Calculated properties

1. TiSiGe (P2/c): DFT (PBEsol) energy of formation -0.58 eV per atom
2. ordered K$_{0.5}$Na$_{0.5}$MnFeAs$_2$ (Cmm2): DFT (r2SCAN) (remark: doubtful: it includes the strain energy of another functional's geometry) energy of formation -0.28 eV per atom